DFT (LDA) predicts that InIBr2 in Cm (remark: doubtful: it includes the strain energy of another functional's geometry) has an energy of formation of -1.0 eV per atom.
DFT-PBEsol predicts that LaAsS2 in Cm, monoclinic has a calculated band gap of 0.7 eV.
hybrid DFT (HSE06) gives intermetallic BaHfBi2 in R-3m, rhombohedral (biaxial ε∥ = -2%, (0001) plane) a density of states within about 0.2 eV of the Fermi level of 0.178 states/eV per atom, a mean Fermi velocity of 6.390 10⁵ m/s, an energy relative to the unstrained cell of 6.517 meV/atom and a mean in-plane stress, positive in tension of -1.558 GPa.
PET-MAD-S 1.6 (machine-learned potential) gives Li4OBr2 in I4/mmm, tetragonal (+2.25% strain applied along the [110] axis) a volume of 15 Å³ per atom.
hybrid DFT (HSE06) predicts that SiGe in P-6m2 (+0.5% biaxial strain in the (0001) plane) has a calculated smallest direct gap of 1.071 eV, an energy relative to the unstrained cell of 0.644 meV/atom and a mean in-plane stress, positive in tension of 1.083 GPa.
BLYP gives intermetallic Ca2Au in Cmce, orthorhombic (-1% strain applied along the [100] axis) a density of states within about 0.2 eV of the Fermi level of 0.833 states/eV per atom.
hybrid DFT (HSE06) gives HCdOF in Pnma, orthorhombic (remark: without LO-TO splitting) a top optical phonon of 3716 cm⁻¹.
PET-OMAD-S (machine-learned potential) predicts that intermetallic Nb6IrPt in Pm-3, cubic has a shear modulus (Hill average) of 81.61 GPa, a Young's modulus (Hill average) of 215.8 GPa, a highest zone-centre vibration of the computed cell of 271.1 cm⁻¹, an energy of mixing from Nb3Pt and Nb3Ir in the Pm-3n structure of 0.706 meV/atom, a Poisson's ratio (Hill average) of 0.322 and a longitudinal speed of sound in a polycrystal of 5.164 km/s.